Calculated properties

rev-vdW-DF2 predicts that the reaction Ru(CO)4* → Ru(CO)3* + CO* on Ru/Si-terminated CsCl-type RuSi(110) (remark: this method missed its lab check; an earlier saddle may be higher; it probably has a faster way to split; no saddle was found on the path) has an energy of the proposed path's top above the adsorbed reactant of 0.32 eV and an energy of the proposed path's top relative to the gas-phase reactant of -3.02 eV.
LAK + Boltzmann transport with a constant mean free path predicts that LaAlSi2 (P-3m1) (r2SCAN structure) (remark: the same calculation in r2SCAN missed its lab check; so anisotropic that a polycrystal's value can lie far from the mean) has an apparent carrier density from the size of the mean Hall coefficient at 295 K of 0.458 ×10²² cm⁻³ and a Hall mobility at 295 K per nm of mean free path of 5.46 cm²/(V s).
PBEsol ΔSCF on r2SCAN+rVV10 geometries predicts that a C atom (in CO; bonded to O, and to 3 Rh of the surface; one of 2 alike) of reacted dicobalt hexacarbonyl tert-butylacetylene (split into C10H10Co2O4 (on Rh) and 2 × CO (on Rh)) on pristine rhodium (111) substrate (at a coverage of 1.01/nm²) (remark: its lab check passed, but had no case like this; other products may be lower) has a core-level C 1s binding energy (from the Fermi level, calibrated to one measured line) of 285.40 eV.
r2SCAN+rVV10 predicts that the reaction C2H3O2* + H2O → AcOH + OH* at a full inhibitor layer of acetic acid (bound by AcOH + OH* → C2H3O2* + H2O; 4.5 per nm²) on hydroxylated m-ZrO2(-111) with 4.5 bridging OH/nm² (supercell area of 1.33 nm²) has a length of the new O-Zr bond in the product of 2.03 Å.
r2SCAN + Landauer transport predicts that W at the Σ5 [001] symmetric tilt grain boundary with (210) boundary plane in fcc Cu (substitutional (Cu replaced), solute loading 3.5 atoms per nm²) (remark: this method missed its lab check on pure metals' clean boundaries; may not be converged) has a specific resistance added to the clean boundary's of 0.631 fΩ m², a specific resistance of 0.772 fΩ m², a mean electron reflection probability of 47.2 % and a Landauer conductance per area of 0.6112 ×10¹⁵ S/m².
r2SCAN+rVV10//rev-vdW-DF2 predicts that the reaction AlH(acac)* → Al(acac)* + H* on Mo(110) (acac: acetylacetonate) (remark: the same calculation in rev-vdW-DF2 missed its lab check; no saddle, as the path falls straight to the products) has an energy of the proposed path's top above the adsorbed reactant of 0.10 eV.
harmonic transition-state theory on rev-vdW-DF2 predicts that SiH2OH* → SiH2* + OH* on Ru(0001) (remark: this method missed its lab check on barriers; a bond is so stretched that an adsorbate may be little more than its pieces; the barrier may be far too high, as the path may not begin at the reactant's lowest pose) has a log10 of the forward rate constant in s⁻¹ (200 °C) of 0.1, a log10 of the forward rate constant in s⁻¹ (300 °C) of 2.2 and a log10 of the forward rate constant in s⁻¹ (400 °C) of 3.6.
r2SCAN meta-GGA predicts that non-defect Ga-O bond near the interface of a-In3GaZn2O8 covered by a-Al2O3 (0.4 Å into the amorphous Al2O3 from interface 1, total charge 0, reaction: Ga-O + H2 → Ga-H + H-O) (remark: one path at one site in one model; only H's modes are counted; not checked against measurements) has a zero-point correction to the forward barrier (with hydrogen) of -0.033 eV, a zero-point correction to the forward barrier (with deuterium) of -0.023 eV, a zero-point correction to the reverse barrier (with hydrogen) of -0.126 eV, a zero-point correction to the reverse barrier (with deuterium) of -0.089 eV, a zero-point correction to the reaction energy (with hydrogen) of 0.093 eV and a zero-point correction to the reaction energy (with deuterium) of 0.066 eV.